First-principles data

compound; symmetry; functional; mean atomic volume [Å³ per atom]
rhombohedral Co9Ti4; R-3m; DFT-r2SCAN; 12.4
tetragonal Ga4V2Y; I4/mmm; DFT-r2SCAN; 16.6
tetragonal ZrHf2Mg; P4mm; DFT-r2SCAN; 22.6
La11Rh4In9; Cmmm; DFT-r2SCAN; 27.8